In₂MgO₄ (space group Imma) was studied in DFT-HSE06, where its calculated band gap equals 3.01 eV.

Within r²SCAN+rVV10, the (02-21) surface of N-phase NbNaO₃ is found to have a surface energy of 1.25 J/m2.

Within DFT-r2SCAN, B35 SnCo is found to have a density of 8.61 g/cm³, an energy above competing phases of 56 meV/atom, a cohesive energy of 3.90 eV/atom and a states at Fermi level of 0.49 per eV per atom.

Within r²SCAN+rVV10, the (10-10) surface of SnGa₅La₃O₁₄ (space group P321) (atoms: as cut) (remark: from the mean of two faces 0.6 eV apart) is found to have a semilocal ionisation energy of 6.62 eV and a semilocal electron affinity of 2.52 eV.

Within DFT-r2SCAN, the (1-10) surface of MnAg₁₈N₆Se₅O₁₈ (space group P1) is found to have a surface energy of 0.49 J/m2.

chalcopyrite-type LiPN₂ was studied in DFT-r2SCAN, where its bulk modulus equals 145 GPa.

A neutral oxygen-site vacancy (VO) in NbCo₃Li₂O₈ (space group P4₃32) (O-rich conditions) was studied in r²SCAN+rVV10, where its formation energy equals 4.21 eV.

ScTeI (space group Pmmn) was studied in rev-vdW-DF2, where its calculated excess of a free layer's least direct gap over its band gap equals 0.02 eV, its depth of a free layer's highest filled level below the vacuum's equals 5.34 eV, its step in the vacuum level across a free layer equals 0.00 eV, its calculated excess of a free layer's band gap over the crystal's equals 0.15 eV and its net moment of a free layer equals 0 μB per nm².